Computed values

rev-vdW-DF2 predicts that tetragonal CuAgCdGeTe₄ (space group I4̄, tetragonal) has an E_mix (ref. Cu₂CdGeTe₄ and Ag₂CdGeTe₄, both I4̄2m) of -1.403 meV/atom.